Calculated properties

When cubic CeO$_2$ (+1.5% biaxial strain in the (111) plane) is calculated with DFT-PBEsol, the lowest q = 0 optical phonon frequency ν$_{opt}$ (minus sign if imaginary) is 263.4 cm⁻¹, the average electronic part of the relative permittivity is 7.848, the isotropically averaged refractive index n(λ → ∞) is 2.801 and the double refraction (n$_e$ − n$_o$) is 0.068. In the lab, unstrained CeO2 (Fm-3m) shows a refractive index of 2.42 (at 589 nm). In the lab, unstrained CeO2 (fluorite, Fm-3m) shows an electronic permittivity of 5.31.
We ran DFT-PBEsol on GaInN$_2$ [No. 156] and found that its theoretical density is 6.606 g/cm3, its ⟨d$_{NN}$⟩ is 1.993 Å, its a is 3.351 Å, its lattice constant c is 5.493 Å and its average distance from the Ga site to its first coordination shell is 1.926 Å.
We ran DFT-PBEsol on NaTl-type AlLi (-1.5% biaxial strain in the (001) plane) and found that its near-Fermi-level density of states (DOS, window half-width ≈ 0.2 eV) is 0.179 states/eV per atom, its average Fermi velocity is 5.503 10⁵ m/s, its elastic strain energy is 1.647 meV per atom and its mean biaxial stress (tension positive) is -1.166 GPa.
When Nb3CN2 [Pmmn] is calculated with SCAN, the volume is 11.1 Å3/atom.